Calculated properties

Compound	Space group	Theory	Enthalpy of formation [eV atom⁻¹]
CuAlSnS4	I-4	DFT (r2SCAN)	-0.73
RbTlO2	R-3m	r2SCAN+rVV10	-1.19
MgAg3Ga2	P-3m1	DFT (PBE)	-0.09
Zr3Ti3B2S4	P3m1	DFT (r2SCAN)	-1.45